Simulation summary

Tl2ZnSnS4 (C2/m) by MACE-MPA-0 (machine-learned potential) → minimum optical phonon frequency ω$_{min}$ at the Γ point (imaginary modes negative) 34.25 cm⁻¹